Calculated properties

At the r2SCAN+rVV10 level, the reaction Ge-O + HBr → Ge-Br + H-O of one molecule with one Ge-O bond in amorphous phase of GeO₂ (at one 1.74 Å bond picked as typical, with the attacked Ge bonded to 4 O, and the leaving O to 2 Ge at an angle of 127° to the bond, with the molecule beside it, before it reacts) (remark: a learned potential made the glass) shows a Ge–O distance (attacked atom to leaving atom) of 1.74 Å, a distance from the molecule-derived Br to the attacked Ge site of 4.80 Å, a r(Br_mol···H_transferred) of 1.43 Å and a separation between the departing oxygen and the hydrogen being transferred of 5.16 Å.